DFT results

compound  symmetry  case  measured  method  remark  result
TiWNiAl intermetallic  F-43m  -  -  r2SCAN meta-GGA  -  density of states N(E) averaged over approximately E_F ± 0.2 eV 1.239 states/eV per atom; average electron speed at the Fermi level 2.234 10⁵ m/s; direction-averaged Drude plasma frequency 4.026 eV; direction-averaged resistivity scaling figure of merit (ρ_0λ) 8.013 10⁻¹⁶ Ω m²
karelianite (O3V2)  -  +1.6% uniaxial strain along [0001]  unstrained O3V2 (R-3c): ordered moment 1.2 μB (for V)  SOGGA11  -  density of states N(E) averaged over approximately E_F ± 0.2 eV 0.603 states/eV per atom; spin polarisation in the vicinity of the Fermi level 52.95 %; maximum local spin moment 1.058 μ_B
Fr2ZnF5 (francium zinc fluoride)  P4/mmm  -  -  optB88-vdW  doubtful: the average over energy may be far from the value at the Fermi level itself, and can even change the other way  density of states N(E) averaged over approximately E_F ± 0.2 eV 0.896 states/eV per atom
Y3Ru2Ni  P4/mmm  +2% biaxial strain in the (110) plane  -  DFT-LDA  -  density of states N(E) averaged over approximately E_F ± 0.2 eV 0.436 states/eV per atom; strain energy per atom 7.887 meV per atom; avg. in-plane stress (+ = tension) 3.351 GPa
Fe5Ir intermetallic  C2/m  -  -  rVV10  -  density of states N(E) averaged over approximately E_F ± 0.2 eV 0.959 states/eV per atom; spin polarisation in the vicinity of the Fermi level 10.96 %; maximum local spin moment 2.417 μ_B
Nb5Al  Cmmm  -  -  r2SCAN meta-GGA  -  density of states N(E) averaged over approximately E_F ± 0.2 eV 0.855 states/eV per atom
TiZrSn2Bi2 intermetallic  P4mm  -  -  HSE06 hybrid DFT  -  density of states N(E) averaged over approximately E_F ± 0.2 eV 0.403 states/eV per atom; polycrystalline shear modulus in the Voigt-Reuss-Hill approximation 58.98 GPa; Hill Young's modulus E_H 144.8 GPa; single-crystal elastic constant C11 154.6 GPa; single-crystal elastic constant C12 73.43 GPa; single-crystal elastic constant C13 41.82 GPa
AlBiIn4P4  Imm2  -  -  r2SCAN+SOC  -  density of states N(E) averaged over approximately E_F ± 0.2 eV 0.014 states/eV per atom